compound	symmetry	case	theory	remark	result
sapphire (Al2O3)	-	pair made of O-site Cl and H in an interstitial position, charge +1, spin 1/2, about C1 symmetry, nucleus: O with 4 Al at 1.86 to 1.98 Å and 1 H at 2.03 Å, 2.03 Å from the atom with the most spin	r2SCAN on HSE06 geometries	this charge is never the stable one	e²qQ/h for ¹⁷O 2.12 MHz; net unpaired spin inside the atomic Voronoi polyhedron 0.051 electrons
monoclinic ZnGaInO4	P2/m, No. 10	vacant In site, Ga and Zn ordered in rows, charge 0, spin 1/2, on the In site with 6 O at a mean 2.19 Å, about C1 symmetry, nucleus: O with 1 O at 1.31 Å, 1 Zn at 2.22 Å and 1 In at 2.39 Å, 1.31 Å from the atom with the most spin	HSE06	the state is in doubt; the sign means little, as η is near 1	e²qQ/h for ¹⁷O -14.1 MHz; nuclear quadrupole coupling asymmetry η 0.91
baddeleyite-type HfO2	-	Hf-site Ni, charge -2, spin 1, about C1 symmetry, nucleus: O with 1 Ni at 1.97 Å and 2 Hf at 1.97 to 2.06 Å, 1.97 Å from the atom with the most spin	r2SCAN on HSE06 geometries	-	e²qQ/h for ¹⁷O -1.14 MHz; net unpaired spin inside the atomic Voronoi polyhedron 0.058 electrons
HfZrO4	Pc	Al on Hf's site next to a vacancy of O, polar orthorhombic phase, Hf and Zr in alternate (001) planes, charge 0, spin 1/2, on the O site with 2 Hf and 2 Zr at a mean 2.19 Å, about C1 symmetry, nucleus: O with 2 Hf at 2.14 to 2.21 Å and 2 Zr at 2.14 to 2.26 Å, 2.21 Å from the atom with the most spin	r2SCAN on HSE06 geometries	-	e²qQ/h for ¹⁷O -1.46 MHz; net unpaired spin inside the atomic Voronoi polyhedron 0.056 electrons
quartz (SiO2)	P3_221, No. 154	pair made of Si-site P and F in an interstitial position, charge +1, spin 1/2, about C1 symmetry, nucleus: O with 2 Si at 1.60 to 1.63 Å, 2.41 Å from the atom with the most spin	r2SCAN on HSE06 geometries	HSE06, which gave the structure, may spread the hole too far	e²qQ/h for ¹⁷O -4.88 MHz; net unpaired spin inside the atomic Voronoi polyhedron 0.023 electrons
monoclinic ZrO2	P2_1/c, No. 14	pair made of H in an interstitial position and interstitial O, charge 0, spin 1/2, about C1 symmetry, nucleus: O with 1 H at 0.97 Å and 3 Zr at 2.28 to 2.40 Å, part of the defect, 2.04 Å from the atom with the most spin	r2SCAN on HSE06 geometries	this charge is never the stable one	e²qQ/h for ¹⁷O 4.58 MHz; net unpaired spin inside the atomic Voronoi polyhedron 0.245 electrons
α-quartz GeO2	P3_121, No. 152	vacant Ge site, charge -1, spin 1/2, about C1 symmetry, nucleus: O with 2 Ge at 1.73 to 1.91 Å, part of the defect, 3.87 Å from the atom with the most spin	r2SCAN on HSE06 geometries	this charge is never the stable one	e²qQ/h for ¹⁷O -6.19 MHz; net unpaired spin inside the atomic Voronoi polyhedron 0.000 electrons
β-Ga2O3	-	C in an interstitial position, charge +3, spin 1/2, about Cs symmetry, nucleus: O with 1 C at 1.37 Å and 2 Ga at 1.97 to 2.15 Å, 1.37 Å from the atom with the most spin, mean of 2 alike	DD-PBE0 on HSE06 geometries	this charge is never the stable one; the sign means little, as η is near 1	e²qQ/h for ¹⁷O 7.87 MHz
wurtzite ZnO	P63mc	Mg on Zn's site next to a vacancy of Zn, charge -1, spin 1/2, about Cs symmetry, nucleus: O with 3 Zn at 2.00 to 2.01 Å, with the most spin	r2SCAN on HSE06 geometries	-	e²qQ/h for ¹⁷O -5.85 MHz; net unpaired spin inside the atomic Voronoi polyhedron 0.523 electrons
tetragonal HfSiO4	I4_1/amd, No. 141	vacant Si site, charge -1, spin 1/2, about C1 symmetry, nucleus: O with 1 Si at 1.63 Å and 2 Hf at 2.14 to 2.22 Å, 2.65 Å from the atom with the most spin	DD-PBE0 on HSE06 geometries	the sign means little, as η is near 1	e²qQ/h for ¹⁷O -2.59 MHz
4H-SiC	-	pair made of C-site O and C-site O, 4H polytype, charge +1, spin 1/2, on the hexagonal site of C and the hexagonal site of C, about C1 symmetry, nucleus: O with 2 Si at 1.68 to 1.71 Å, part of the defect, 2.32 Å from the atom with the most spin	PBEsol on HSE06 geometries	this charge is never the stable one; the sign means little, as η is near 1	e²qQ/h for ¹⁷O 4.53 MHz
anatase TiO2	I4_1/amd, No. 141	Ti-site Al, charge +1, spin 1, about Cs symmetry, nucleus: O with 1 Al at 1.98 Å and 2 Ti at 2.10 to 2.28 Å, with the most spin, mean of 2 alike	r2SCAN on HSE06 geometries	a lower, rearranged state exists	e²qQ/h for ¹⁷O -12.8 MHz; net unpaired spin inside the atomic Voronoi polyhedron 0.811 electrons
tetragonal ZrSiO4	I4_1/amd, No. 141	O-site N, charge 0, spin 1/2, about Cs symmetry, nucleus: O with 1 Si at 1.63 Å and 2 Zr at 2.13 to 2.29 Å, 2.86 Å from the atom with the most spin, mean of 2 alike	r2SCAN on HSE06 geometries	-	e²qQ/h for ¹⁷O -2.63 MHz; net unpaired spin inside the atomic Voronoi polyhedron 0.009 electrons
rocksalt MgO	-	O-site P, charge +2, spin 1/2, about C2 symmetry, nucleus: O with 6 Mg at 2.09 to 2.18 Å, 2.84 Å from the atom with the most spin, mean of 2 alike	r2SCAN on HSE06 geometries	this charge is never the stable one	e²qQ/h for ¹⁷O -0.97 MHz; net unpaired spin inside the atomic Voronoi polyhedron 0.039 electrons